Computed values

DFT-HSE06 predicts that C4 Si3 Ti1 (R3m) (at a pressure of 8 GPa) has a theoretical band gap of 1.87 eV.
DFT-r2SCAN gives As1 Ga1 In1 N1 (R3m) (-3% biaxial (0001) strain at constant perpendicular cell length) a theoretical band gap of 0.00 eV.
r2SCAN+rVV10 gives NiAs-type titanium monosulfide (-3.6% [1$\bar{1}$00] uniaxial strain) a theoretical band gap of 0.00 eV.
r2SCANh predicts that the magnesium zinc sulfide MgZn$_{6}$S$_{7}$ (R3m) has a theoretical band gap of 3.42 eV.
DFT-HSE06 predicts that the tungsten niobium carbide WNb$_{2}$C$_{3}$ (Amm2) has a theoretical band gap of 0.00 eV.
TASK gives tetraarsenic pentasulfide (As$_{4}$S$_{5}$) (P2$_{1}$/m) (at a pressure of 4 GPa) a theoretical band gap of 1.98 eV.
DFT-HSE06 gives the cesium silver chloride Cs$_{2}$AgCl$_{7}$ (I4/mmm) (+2.4% [001] uniaxial strain) a theoretical band gap of 1.86 eV.
DFT-HSE06 predicts that the strontium indium phosphide SrIn$_{2}$P$_{2}$ (P6$_{3}$/mmc) has a theoretical band gap of 0.97 eV.